DFT results

crystal & symmetry & method & average volume per atom [Å³ per atom] \\
\hline
Ru4GeSi3 & R3 & DFT-PBE & 13.6 \\